DFT results

Q: What does HSE06 on r²SCAN geometries give for an In atom (bonded to 6 O; 2.69 Å from the defect) at interstitial H (charge -1; as H on metal; nearest metals In at 1.7 Å, In at 1.9 Å, In at 2.7 Å, In at 2.8 Å and In at 3.4 Å) in amorphous ternary oxide containing indium and zinc in a mole ratio of 1 to 1 (remark: such values missed their lab check, which had only other elements; a learned potential made the glass; usually not the lowest form at this charge)?
A: The ¹¹⁵In quadrupolar coupling constant C_Q is -156 MHz.

Q: What does HSE06 on r²SCAN geometries give for an In atom (bonded to 5 O at 2.07 to 2.32 Å) (the higher in coupling of 2 such) in a-In2O3 (no defects, quench #2) (remark: such values missed their lab check, which had only other elements; a learned potential made the glass; the sign means little, as η is near 1)?
A: The ¹¹⁵In quadrupolar coupling constant C_Q is 211 MHz.

Task: estimate the LAK on r²SCAN geometries result for an In atom (with a share of the trapped electrons; neighbours O at 2.09, 2.12, 2.19 and 2.53 Å; nearest metal In at 2.93 Å; 4.32 Å from the defect) at interstitial H (charge -1; as a hydroxyl; nearest metals Ga at 2.5 Å, Ga at 2.6 Å, In at 2.7 Å, In at 2.7 Å and In at 2.8 Å) in a-InGaZnO (In:Ga:Zn = 2:1:1) (remark: such values missed their lab check, which had only other elements; a learned potential made the glass; metals trap two of the electrons, and in HSE06 such forms are almost never as stable as charge +1; includes a lasting rearrangement of the glass).
Answer: ¹¹⁵In quadrupolar coupling constant C_Q -238 MHz and electric-field-gradient (EFG) asymmetry η 0.60

Q: What does LAK on r²SCAN geometries give for an In atom (bonded to 6 O at 2.07 to 2.35 Å) in a-InGaZnO4 cooled at a rate of 270 × 10¹² K/s (no defects, quench #6) (remark: such values missed their lab check, which had only other elements; a learned potential made the glass)?
A: The ¹¹⁵In quadrupolar coupling constant C_Q is 272 MHz.

Q: What does HSE06 on r²SCAN geometries give for an In atom (bonded to 5 O; 3.68 Å from the defect) at an O vacancy (charge 0; the missing O was bonded to 3 In and 1 Zn; nearest metals In at 1.7 Å, In at 1.9 Å, Zn at 2.2 Å, In at 2.7 Å and In at 3.5 Å) in a-InGaZnO (In:Ga:Zn = 5:1:3) (remark: such values missed their lab check, which had only other elements; a learned potential made the glass)?
A: The ¹¹⁵In quadrupolar coupling constant C_Q is -178 MHz.

Q: What does LAK on r²SCAN geometries give for an In atom (bonded to 5 O at 2.07 to 2.19 Å) in a-InGaZnO (In:Ga:Zn = 5:1:6) (no defects, quench #3) (remark: such values missed their lab check, which had only other elements; a learned potential made the glass)?
A: The ¹¹⁵In quadrupolar coupling constant C_Q is 152 MHz.

Q: What does DFT (r2SCAN) give for an In atom (bonded to 6 O at 2.08 to 2.58 Å) in amorphous In-Ga-Zn oxide (In:Ga:Zn = 4:2:3) (defect-free, quenched sample 3) (remark: such values missed their lab check, which had only other elements; a learned potential made the glass)?
A: The ¹¹⁵In quadrupolar coupling constant C_Q is -119 MHz and the electric-field-gradient (EFG) asymmetry η is 0.38.

Q: What does DFT (r2SCAN) give for an In atom (neighbours O at 2.11, 2.13, 2.27, 2.30 and 2.34 Å; H at 1.85 Å; nearest metal Zn at 3.05 Å; 1.85 Å from the defect) at an O vacancy holding one H (charge -1; as H on metal; the missing O was bonded to 4 In; nearest metals In at 1.9 Å, In at 2.0 Å, In at 2.3 Å, In at 2.3 Å and Ga at 3.5 Å) in a-InGaZnO (In:Ga:Zn = 3:1:2) (remark: such values missed their lab check, which had only other elements; a learned potential made the glass; metals trap two of the electrons, and in HSE06 such forms are almost never as stable as charge +1)?
A: The ¹¹⁵In quadrupolar coupling constant C_Q is 261 MHz and the electric-field-gradient (EFG) asymmetry η is 0.69.

Task: estimate the DFT (r2SCAN) result for an In atom (bonded to 5 O; 2.52 Å from the defect) at an O vacancy holding two H (charge +2; as one H on metal and a hydroxyl; the missing O was bonded to 3 In and 1 Ga; nearest metals Ga at 1.8 Å, In at 2.3 Å, In at 2.5 Å, In at 2.5 Å and Ga at 3.6 Å) in a-InGaZnO (In:Ga:Zn = 2:1:2) (remark: such values missed their lab check, which had only other elements; a learned potential made the glass).
Answer: ¹¹⁵In quadrupolar coupling constant C_Q -267 MHz and electric-field-gradient (EFG) asymmetry η 0.60

Q: What does HSE06 on r²SCAN geometries give for an In atom (bonded to 5 O; to 6 O without the defect; 2.68 Å from the defect) at interstitial H (charge +1; as a hydroxyl; nearest metals Zn at 2.4 Å, Zn at 2.5 Å, Zn at 2.6 Å, In at 2.7 Å and Zn at 2.8 Å) in amorphous ternary oxide containing indium and zinc in a mole ratio of 1 to 3 (remark: such values missed their lab check, which had only other elements; a learned potential made the glass; includes a lasting rearrangement of the glass)?
A: The ¹¹⁵In quadrupolar coupling constant C_Q is -258 MHz.

Task: estimate the DFT (r2SCAN) result for an In atom (bonded to 5 O at 2.04 to 2.25 Å) in amorphous In-Ga oxide (In:Ga = 1:1) (defect-free, quenched sample 4) (remark: such values missed their lab check, which had only other elements; a learned potential made the glass).
Answer: ¹¹⁵In quadrupolar coupling constant C_Q -338 MHz and electric-field-gradient (EFG) asymmetry η 0.84

Q: What does LAK on r²SCAN geometries give for an In atom (bonded to 5 O; to 6 O without the defect; 2.35 Å from the defect) at an O vacancy (charge 0; the missing O was bonded to 3 In; nearest metals In at 1.4 Å, In at 2.1 Å, In at 2.4 Å, In at 3.3 Å and In at 3.3 Å) in amorphous ternary oxide containing indium and zinc in a mole ratio of 2 to 1 (remark: such values missed their lab check, which had only other elements; a learned potential made the glass; the sign means little, as η is near 1)?
A: The ¹¹⁵In quadrupolar coupling constant C_Q is 183 MHz.

Q: What does LAK on r²SCAN geometries give for an In atom (bonded to 6 O; 2.56 Å from the defect) at interstitial H (charge -1; as a hydroxyl; nearest metals In at 2.6 Å, Zn at 2.6 Å, In at 2.7 Å, In at 2.8 Å and Zn at 2.9 Å) in a-InGaZnO (In:Ga:Zn = 10:1:1) (remark: such values missed their lab check, which had only other elements; a learned potential made the glass; it may ionize in a larger cell; metals trap two of the electrons, and in HSE06 such forms are almost never as stable as charge +1)?
A: The ¹¹⁵In quadrupolar coupling constant C_Q is 137 MHz.

Q: What does DFT (r2SCAN) give for an In atom (bonded to 5 O; to 4 O without the defect; 3.37 Å from the defect) at interstitial H (charge -1; as a hydroxyl; nearest metals In at 2.4 Å, Zn at 2.5 Å, In at 2.5 Å, In at 2.8 Å and In at 2.9 Å) in a-InGaZnO (In:Ga:Zn = 4:1:1) (remark: such values missed their lab check, which had only other elements; a learned potential made the glass; metals trap two of the electrons, and in HSE06 such forms are almost never as stable as charge +1; includes a lasting rearrangement of the glass)?
A: The ¹¹⁵In quadrupolar coupling constant C_Q is 134 MHz and the electric-field-gradient (EFG) asymmetry η is 0.69.

Q: What does DFT (r2SCAN) give for an In atom (with a share of the trapped electrons; neighbours O at 2.12, 2.17, 2.26 and 2.37 Å; nearest metal In at 2.77 Å; 2.68 Å from the defect) at interstitial H (charge -1; as a hydroxyl; nearest metals Ga at 2.3 Å, Ga at 2.5 Å, In at 2.7 Å, Ga at 2.9 Å and In at 3.1 Å) in amorphous ternary oxide containing indium and gallium in a mole ratio of 1 to 2 (remark: such values missed their lab check, which had only other elements; a learned potential made the glass; metals trap two of the electrons, and in HSE06 such forms are almost never as stable as charge +1)?
A: The ¹¹⁵In quadrupolar coupling constant C_Q is 261 MHz and the electric-field-gradient (EFG) asymmetry η is 0.48.

Q: What does LAK on r²SCAN geometries give for an In atom (bonded to 5 O; 3.51 Å from the defect) at an O vacancy (charge 0; the missing O was bonded to 1 In and 2 Ga; nearest metals Ga at 1.5 Å, Ga at 1.6 Å, In at 2.7 Å, Zn at 3.3 Å and In at 3.5 Å) in a-InGaZnO (In:Ga:Zn = 1:3:2) (remark: such values missed their lab check, which had only other elements; a learned potential made the glass)?
A: The ¹¹⁵In quadrupolar coupling constant C_Q is -217 MHz.

Q: What does LAK on r²SCAN geometries give for an In atom (bonded to 6 O; 2.73 Å from the defect) at interstitial H (charge -1; as a hydroxyl; nearest metals Zn at 2.4 Å, Zn at 2.6 Å, In at 2.7 Å, In at 2.7 Å and Zn at 2.8 Å) in a-InGaZnO (In:Ga:Zn = 2:1:3) (remark: such values missed their lab check, which had only other elements; a learned potential made the glass; it may ionize in a larger cell; metals trap two of the electrons, and in HSE06 such forms are almost never as stable as charge +1; includes a lasting rearrangement of the glass)?
A: The ¹¹⁵In quadrupolar coupling constant C_Q is -300 MHz.